When Bi2Zr4O11 [C2/c] is calculated with an optimally tuned hybrid (PBE-based), the tuned share of exact exchange at short range is 25.1 % and the spread of the Wannier function that it's tuned on is 1.15 Å².
We ran an optimally tuned hybrid (PBE-based) on Al1 Ge1 H1 Sr1 [#156] and found that its tuned share of exact exchange at short range is 19.4 % and its spread of the Wannier function that it's tuned on is 5.67 Å².
We ran an optimally tuned hybrid (PBE-based) on HfO2 [Pca21] and found that its tuned share of exact exchange at short range is 26.1 % and its spread of the Wannier function that it's tuned on is 1.07 Å².
We ran an optimally tuned hybrid (PBE-based) on Ag2 Ga1 In1 Te4 [#82] and found that its tuned share of exact exchange at short range is 30.6 % and its spread of the Wannier function that it's tuned on is 3.18 Å².
When SrCuSeF [P4/nmm] is calculated with an optimally tuned hybrid (PBE-based), the tuned share of exact exchange at short range is 25.4 % and the spread of the Wannier function that it's tuned on is 2.58 Å².
We ran an optimally tuned hybrid (PBE-based) on Bi2WO6 [C2/m] and found that its tuned share of exact exchange at short range is 17.4 % and its spread of the Wannier function that it's tuned on is 2.05 Å².
We ran an optimally tuned hybrid (PBE-based) on Cd1 Mg2 Se3 [#9] and found that its tuned share of exact exchange at short range is 38.5 % and its spread of the Wannier function that it's tuned on is 2.60 Å².
When Ag3 P1 S4 [#31] is calculated with an optimally tuned hybrid (PBE-based), the tuned share of exact exchange at short range is 28.2 % and the spread of the Wannier function that it's tuned on is 3.33 Å².
We ran an optimally tuned hybrid (PBE-based) on Bi3 O7 Ta1 [#2] and found that its tuned share of exact exchange at short range is 20.5 % and its spread of the Wannier function that it's tuned on is 1.26 Å².
When Ba2SrMoO6 [P21/c] is calculated with an optimally tuned hybrid (PBE-based), the tuned share of exact exchange at short range is 19.9 % and the spread of the Wannier function that it's tuned on is 1.53 Å².
We ran an optimally tuned hybrid (PBE-based) on Cu2ZnSiSe4 [Pmn21] and found that its tuned share of exact exchange at short range is 26.2 % and its spread of the Wannier function that it's tuned on is 4.00 Å².
When Cd1 Te2 Zn1 [#122] is calculated with an optimally tuned hybrid (PBE-based), the tuned share of exact exchange at short range is 34.2 % and the spread of the Wannier function that it's tuned on is 3.61 Å².
When As1 Rb1 Zn1 [#187] is calculated with an optimally tuned hybrid (PBE-based), the tuned share of exact exchange at short range is 28.1 % and the spread of the Wannier function that it's tuned on is 4.09 Å².
We ran an optimally tuned hybrid (PBE-based) on Ga1 Si1 Te1 [#166] and found that its tuned share of exact exchange at short range is 30.5 % and its spread of the Wannier function that it's tuned on is 2.17 Å².
We ran an optimally tuned hybrid (PBE-based) on Cd1 Cu2 S3 Se1 Sn1 [#8] and found that its tuned share of exact exchange at short range is 26.2 % and its spread of the Wannier function that it's tuned on is 0.72 Å².
When Mg2 Te3 Zn1 [#9] is calculated with an optimally tuned hybrid (PBE-based), the tuned share of exact exchange at short range is 39.9 % and the spread of the Wannier function that it's tuned on is 2.83 Å².
When Pb1 S1 [#63] is calculated with an optimally tuned hybrid (PBE-based), the tuned share of exact exchange at short range is 22.9 % and the spread of the Wannier function that it's tuned on is 4.05 Å².
When Ba1 O6 Te2 [#63] is calculated with an optimally tuned hybrid (PBE-based), the tuned share of exact exchange at short range is 26.0 % and the spread of the Wannier function that it's tuned on is 1.00 Å².
When O10 Sn2 Ti3 [#35] is calculated with an optimally tuned hybrid (PBE-based), the tuned share of exact exchange at short range is 22.5 % and the spread of the Wannier function that it's tuned on is 1.04 Å².
When Mo1 O6 Sr2 Zn1 [#14] is calculated with an optimally tuned hybrid (PBE-based), the tuned share of exact exchange at short range is 21.2 % and the spread of the Wannier function that it's tuned on is 1.27 Å².
We ran an optimally tuned hybrid (PBE-based) on Ga2 Si1 Te1 [#122] and found that its tuned share of exact exchange at short range is 23.0 % and its spread of the Wannier function that it's tuned on is 2.78 Å².
We ran an optimally tuned hybrid (PBE-based) on α-Ga₄GeO₈ and found that its tuned share of exact exchange at short range is 27.0 % and its spread of the Wannier function that it's tuned on is 0.93 Å².
We ran an optimally tuned hybrid (PBE-based) on TiGeO4 [Cmmm] and found that its tuned share of exact exchange at short range is 24.5 % and its spread of the Wannier function that it's tuned on is 0.91 Å².
We ran an optimally tuned hybrid (PBE-based) on Cd2 Cl6 Sr1 [#162] and found that its tuned share of exact exchange at short range is 45.1 % and its spread of the Wannier function that it's tuned on is 1.40 Å².